Simulation summary

HSE06 run on Ag3TlTiS4 in P-43m finished: VRH Poisson's ratio = 0.404, aggregate compressional wave velocity V_P = 2.953 km/s, transverse sound velocity v_t of the polycrystalline aggregate = 1.185 km/s, Debye temperature (elastic) = 134.1 K